Calculated properties

According to OFR2, a Hf_Zr center in ScZrP2 in R-3m, rhombohedral (1 of 7 replaced) has an average DOS within approximately ±0.4 eV of the Fermi level of 0.367 states/eV per atom.

At the r²SCAN level, zirconium(IV) selenide in Pca21, orthorhombic shows a me* of 1.21 mₑ.